{"formula": "sapphire (aluminum oxide)", "case": "aluminum-site technetium, total magnetic moment 3 μB for q = +1 and 2 μB for q = 0", "xc": "r²SCAN", "remark": "such energies were too low in their lab check", "vertical luminescence energy for conduction-band electron capture, initial defect charge +1 [eV]": 2.73, "vertical absorption energy for exciting an electron from the defect at charge 0 to the conduction band [eV]": 4.77, "vertical emission energy for recombination of a valence band hole with the defect in charge state 0 [eV]": 2.38, "vertical absorption energy for exciting a valence band electron to the defect at charge +1 [eV]": 4.42}
{"formula": "adlayer of RuCp on Al/Ru-terminated RuAl(110)", "case": "1.77 nm² surface supercell", "xc": "r2SCAN+rVV10//rev-vdW-DF2", "remark": "not checked against measurements; the slab's lower magnetic state isn't used", "adsorbate formation energy averaged over the layer, 3.9 nm⁻², with chemical potentials set by Ru(s), CH4(g) and H2(g) [eV]": 5.82}
{"formula": "HfO2", "sg": "Pca21", "case": "F on O's site next to Mg on Hf's site, charge 0, spin 1/2, on the O site with 3 Hf at a mean 2.10 Å, about C1 symmetry, nucleus: O with 3 Hf at 2.02 to 2.21 Å, 2.6 Å from the atom with the most spin", "xc": "DD-PBE0 on HSE06 geometries", "remark": "this charge is never the stable one; the electron may be partly the host's own", "isotropic hyperfine parameter a for ¹⁷O [MHz]": -12.0, "axial component of the ¹⁷O hyperfine tensor, (A∥ − A_iso)/2 [MHz]": -12.2, "¹⁷O nuclear quadrupole coupling e²Qq/h [MHz]": 1.87, "site spin magnetisation (Voronoi-cell integration) [electrons]": 0.069}
{"formula": "SiHCl3 adsorbed on Si-terminated ZrSi2(021) (axes c < a < b)", "xc": "r2SCAN+rVV10//rev-vdW-DF2", "remark": "the same calculation in rev-vdW-DF2 missed its lab check", "E_ads (negative if bound) [eV]": -0.39, "formation energy (gas-phase references: HCl, SiH4, H2) [eV]": -2.93}
{"formula": "cubic yttria", "case": "complex formed by yttrium-site hafnium and an yttrium vacancy defect, charge -1, spin 1/2, on the Y site with 6 O at a mean 2.28 Å and the Y site with 6 O at a mean 2.28 Å, about C1 symmetry, nucleus: Y with 6 O at 2.21 to 2.37 Å, 2.28 Å from the atom with the most spin", "xc": "DD-PBE0 on HSE06 geometries", "remark": "this charge is never the stable one", "site spin magnetisation (Voronoi-cell integration) [electrons]": -0.009}
{"formula": "t-phase ZrO2 (space group P42/nmc) with 6.25 cation% Ge and 6.25 cation% Ce", "case": "stress-free, Zr28Ge2Ce2O64 SQS supercell, one configuration", "xc": "HSE06", "remark": "not checked against measurements", "minimum pseudocubic lattice parameter [angstrom]": 5.095, "bpc (apc ≤ bpc ≤ cpc) [angstrom]": 5.127, "largest pseudocubic lattice parameter [angstrom]": 5.129}
{"formula": "amorphous 4:1:1 indium-gallium-zinc oxide", "case": "O atom (bonded to 3 In at 2.06 to 2.20 Å), undefected host, quenched structure no. 5", "xc": "r²SCAN", "remark": "such values missed their lab check; a learned potential made the glass", "¹⁷O quadrupole coupling constant (C_Q) [MHz]": 5.01, "EFG tensor asymmetry": 0.57}
{"formula": "an extra Ca atom in amorphous Zr2Al2O7", "case": "charge +2, Fermi level at mid-gap, mean over cells' lowest sites", "xc": "r²SCAN", "remark": "not checked against measurements; a learned potential made the glass", "incorporation energy with respect to bulk Ca [eV]": -3.92, "incorporation energy relative to an isolated Ca atom [eV]": -6.02}
{"formula": "hydroxylated monoclinic ZrO2(-111), with 4.5 bridging OH per nm²", "case": "C atom (bonded to 3 H and N; C-N 1.45 Å; one of 9 alike) of intact adsorbed Ta(NMe2)5, coverage 0.75 per nm²", "xc": "r2SCAN ΔSCF on r2SCAN+rVV10 geometries", "remark": "not checked against measurements; at best metastable, as a reacted form is lower; a bond of the surface opens", "ΔEb C 1s relative to C bonded to 3 H and N in PDMAT vapor [eV]": -1.09, "initial-state part of the C 1s shift (relative to C bonded to 3 H and N in gaseous Ta(NMe2)5) [eV]": -0.20, "final-state (screening) part of the C 1s shift (relative to C bonded to 3 H and N in gaseous Ta(NMe2)5) [eV]": -0.89}
{"formula": "dissociation of adsorbed COOH into CO2* and H* on Al-terminated Ni2Al3(10-11)", "xc": "harmonic transition-state theory on RPBE//rev-vdW-DF2", "log10 of the forward rate coefficient in s⁻¹ at 200 °C": 2.3, "log10 of the forward rate coefficient in s⁻¹ at 300 °C": 4.1, "log10 of the forward rate coefficient in s⁻¹ at 400 °C": 5.4, "lg(k_rev/s⁻¹) at 300 °C, site-normalised, unit coverages": -2.7}
{"formula": "tantalum monocarbide (TaC)", "sg": "No. 225", "case": "bromine interstitial, stablest site, Br sits on C site and the ousted C moves off-lattice, Br surrounded by 6 C and 6 Ta atoms, host C shifted off lattice sites", "xc": "r²SCAN", "nearest Br–C separation [angstrom]": 2.40, "nearest Br–Ta separation [angstrom]": 2.49, "off-centre distance of bromine from the closest ideal carbon site (vacated) [angstrom]": 0.12}
{"formula": "regular C-C bond with added NH near the interface of SiO2 on the polar faces of 4H-SiC (model 4)", "case": "1.1 Å into the 4H-SiC from its (0001) silicon-face interface with SiO2 (interface 1)", "xc": "HISS", "remark": "one site in one model; the defect moves or rebonds away from this site; a lower structure may be missing; not checked against measurements", "EB vs. free NH radical, positive if bound, constant charge +2 [eV]": 3.79, "binding energy (positive if bound) relative to a free NH radical (Fermi level at the VBM of 4H-SiC) [eV]": 3.79}
{"formula": "wurtzite aluminum nitride", "case": "aluminum-site zirconium, 1 × 10^20 defects per cm^3, each with charge -1 and 2 unpaired electrons, no scattering by free carriers, mean over crystal directions", "xc": "r2SCAN + T-matrix and Boltzmann transport", "remark": "this method missed its lab check on dopants that give free carriers; the defect's scattering is probably a little low; leaves out scattering by the defect's spin or reorientation", "200 K lattice thermal conductivity [W/m·K]": 161, "400 K lattice thermal conductivity [W/m·K]": 92.8, "600 K lattice thermal conductivity [W/m·K]": 68.4}
{"formula": "a Si dangling bond (backed by three Si) near the interface of Al2O3 on Si(001)", "case": "0.9 Å into the Si from interface 1, the upper (001) face of Si against Al2O3, total charge -1, reaction: Si-H + H in a bond of the channel → bare Si + H2", "xc": "HSE06", "remark": "one path at one site in one model; the atom ends bonded to another, not bare; the bonds that change differ from those named; the products have a lower arrangement; this method missed its lab check", "energy of the final state relative to the neutral dangling bond alone, H2 in the gas and an electron at the conduction edge of Si [eV]": 0.11}
{"formula": "reaction of MoOCl4(g) with 2 HCOOH(g) to give Mo(s), 2 CO2(g), 1/2 O2(g) and 4 HCl(g)", "xc": "optB88-vdW//rev-vdW-DF2", "remark": "this method missed its lab check, putting depositions too far uphill", "reaction energy (electronic) [eV]": 3.47, "thermodynamic driving force as ΔG of reaction at 200 °C, each gas at 1 bar [eV]": 0.96, "thermodynamic driving force as ΔG of reaction at 300 °C, each gas at 1 bar [eV]": 0.52, "thermodynamic driving force as ΔG of reaction at 400 °C, each gas at 1 bar [eV]": 0.08}
{"formula": "rhombohedral LAO", "sg": "No. 167", "case": "aluminum-site manganese", "xc": "r²SCAN", "net atomic charge of Mn from Bader analysis, defect charge state +1 [e]": 2.00, "net atomic charge of Mn from Bader analysis, defect charge state 0 [e]": 1.81, "net atomic charge of Mn from Bader analysis, defect charge state -1 [e]": 1.50}
{"formula": "Si0.5Ge0.5(100)-2×1 with 1 ML of H (one on every dimer atom)", "case": "surface Ge atom (bonded to 2 H and 2 Si; 0.1 Å above the adsorbate-free surface's top heavy atom) beside intact adsorbed NH, coverage 0.82 × 10¹⁴ cm⁻²", "xc": "PBEsol ΔSCF on r2SCAN+rVV10 geometries", "remark": "one random arrangement of the alloy; a 3p hole stands in for the 3d one; at best metastable, as a reacted form is lower; a bond of the surface opens", "binding energy Eb of the germanium 3d5/2 level with respect to the vacuum level of the surface without adsorbates (calibrated to one measured line) [eV]": 34.08, "Ge 3d5/2 binding energy shift relative to the substrate peak [eV]": 0.39}
{"formula": "tin (Sn)", "sg": "No. 141", "case": "β-tin-type (A5) structure, tensile loading along [001] with all remaining stresses relaxed to zero", "xc": "RPBE", "remark": "past the first instability in r2SCAN", "true stress at 20% elongation [GPa]": 3.29}
{"formula": "4H-silicon carbide", "case": "carbon-site chlorine, polytype 4H, site C(h), charge state 0, 1 unpaired e⁻, avg. over directions", "xc": "r2SCAN + T-matrix and Boltzmann transport", "remark": "this method missed its lab check; leaves out scattering by the defect's spin or reorientation", "300 K lattice thermal conductivity at a defect density of 1E17 cm-3 [W/m·K]": 428, "lattice thermal conductivity (LTC) with 1 × 10^18 defects/cm^3 at T = 300 K [W/m·K]": 419, "κ_lat(300 K) at a defect concentration of 1×10¹⁹ cm⁻³ [W/m·K]": 359, "κ_latt(300 K) at a defect concentration of 1×10²⁰ cm⁻³ [W/m·K]": 218, "phonon thermal conductivity at 300 K and a defect density of 1 × 10²¹ cm⁻³ [W/m·K]": 103}
{"formula": "pristine Co(0001)", "case": "surface Co atom (bonded to 9 Co, and to I of the adsorbate; level with the adsorbate-free surface's top heavy atom; one of 10 alike) beside reacted SiI4 (split into Si (on Co) and 4 × I (on Co)), coverage 1.19 × 10¹⁴ cm⁻²", "xc": "PBEsol ΔSCF on r2SCAN+rVV10 geometries", "remark": "its lab check passed, but had no case like this; other products may be lower; about the mean of a spin-split line", "Co 2p3/2 binding energy shift relative to the substrate peak [eV]": -0.19}
{"formula": "a-SiO2 with 2.1 OSiMe3/nm² and 2.1 OH/nm²", "case": "surface Si atom (bonded to O and 2 C, and to O of the adsorbate; 1.5 Å below the adsorbate-free surface's top heavy atom) beside reacted 2,2,6,6-tetramethyl-3,5-heptanedione (enol) (turned into C12H23O2 (with CH3 from the slab, on Si)), coverage 0.69 × 10¹⁴ cm⁻²", "xc": "HSE06 ΔSCF on r2SCAN+rVV10 geometries", "remark": "its lab check passed, but had no case like this; one small patch, and a learned potential made the glass; the surface is metastable, as it has a lower form; other products may be lower", "binding energy Eb of the silicon 2p3/2 level with respect to the vacuum level of the surface without adsorbates (calibrated to one measured line) [eV]": 106.26, "Si 2p3/2 binding energy shift relative to the substrate peak [eV]": -2.17}
{"formula": "hexagonal lanthana", "case": "lanthanum-site iron, charge +1, spin 3, about Cs symmetry, nucleus: O with 1 Fe at 1.91 Å and 3 La at 2.50 to 2.62 Å, 1.91 Å from the atom with the most spin", "xc": "HSE06", "principal component of A(¹⁷O) with the smallest absolute value [MHz]": -6.83, "principal component of A(¹⁷O) with the second-largest magnitude [MHz]": -6.85, "largest-magnitude principal value of the ¹⁷O hyperfine tensor [MHz]": -9.78, "core spin-polarisation contribution to A_iso(¹⁷O) [MHz]": 4.12}
{"formula": "Ti2AlN", "sg": "P63/mmc", "case": "MAX-phase structure, in shear on (10-10) along [-12-10], other stresses relaxed", "xc": "r²SCAN", "remark": "not checked against measurements", "engineering shear strain γm corresponding to the stress maximum [%]": 24.5}
{"formula": "zinc-blende GaP", "sg": "F-43m", "case": "S on P's site next to S on P's site, charge +1, spin 1/2, about C2v symmetry", "xc": "PBEsol on HSE06 geometries", "remark": "this charge is never the stable one", "spin population summed over all Ga atoms [electrons]": 0.53, "spin population summed over all P atoms [electrons]": 0.30, "spin population summed over all S atoms [electrons]": 0.17}